| Formula | System | Functional | Remark | Stable charge state across the band gap of bixbyite In₂O₃ [e] |
|---|---|---|---|---|
| V_O + 2F near the interface of a-Al₂O₃ on bixbyite In₂O₃(001) | 7.3 Å into the bixbyite In2O3 from interface 1 | HISS | one site in one model; shallow levels aren't counted | 0.00 |